1. Ge, doped with 10^15.1 cm⁻³ Ga, grown at 600 °C: VASP (PBEsol) (remark: in holes, at the solubility limit) log10 of the doping limit in cm⁻³ 20.76
2. crystal of GaAs grown under hydrogen at 10^0 bar, anion share 0.7 and a temperature of 550 °C, with beryllium doping of 10^19.28 per cm³: our DFT code (r2SCAN) (remark: in holes, at the solubility limit) log10 of the doping limit in cm⁻³ 20.22
3. Nb-doped WSe2 (10^19.4 cm⁻³) grown at 675 °C with an anion share of 0.1: VASP (PBEsol with hybrid band edges) (remark: in holes, at the solubility limit) log10 of the doping limit in cm⁻³ 20.28
4. SnSe, doped with 10^19.6 cm⁻³ Li, grown at 450 °C with anion share 1: our DFT code (r2SCAN) (remark: in holes, at the solubility limit) log10 of the doping limit in cm⁻³ 20.06
5. Si:Ga (N_Ga = 10^20.3 cm⁻³, T_growth = 550 °C): VASP (PBEsol with hybrid band edges) (remark: in holes, at the solubility limit) log10 of the doping limit in cm⁻³ 18.18
6. Nb-doped MoS2 (10^19.5 cm⁻³) grown at 1100 °C with an anion share of 0.7: our DFT code (r2SCAN) (remark: in holes, at the solubility limit) log10 of the doping limit in cm⁻³ 20.82
7. GaAs:Be (32% AlAs, [Be] = 10^17.4 cm⁻³, growth temperature 900 °C, anion share 0.5): our DFT code (r2SCAN) (remark: in holes, at the solubility limit) log10 of the doping limit in cm⁻³ 20.31
8. 4H polytype of SiC containing 10^20.15 Al dopant atoms/cm³ after growth at 2175 °C with anion share 1: HSE06 defect energies in mass action (remark: in holes, at the solubility limit) log10 of the doping limit in cm⁻³ 19.33
9. Na-doped SnS (10^19.6 cm⁻³) grown at 500 °C with an anion share of 0.8: our DFT code (r2SCAN) (remark: in holes, at the solubility limit) log10 of the doping limit in cm⁻³ 20.51